{"compound": "the reaction CHCHCHC* → CCHCHC* + H* on Ru(0001)", "method": "optB88-vdW//rev-vdW-DF2", "remark": "not checked against measurements", "ΔE_rxn (species adsorbed separately) [eV]": -0.21}
{"compound": "clean molybdenum (110) surface", "system": "reaction MoCl5 → MoCl4* + Cl* at a full inhibitor layer of benzenethiol (bound by PhSH → C6H5* + S* + ½ H2; 2.0 per nm²), in-plane cell area 1.54 nm²", "method": "optB88-vdW//r2SCAN+rVV10", "remark": "not checked against measurements; other bonds change too; the inhibitors move aside, over an unknown barrier", "energy of the adsorbed products relative to the separated reactants [eV]": -3.77}